When the (001) surface of ZrCo2Si2 (I4/mmm) (no spin) is calculated with r²SCAN, the electron work function is 3.45 eV.